First-principles data

formula; symmetry; theory; remark; highest-frequency Γ mode without LO–TO splitting [1/cm]
monoclinic BaMo3O10 (barium trimolybdate); P2_1/c; r2SCANh; without LO-TO splitting; 1026
cubic Cr4FeMgO8; F-43m; r2SCAN+U; without LO-TO splitting; 683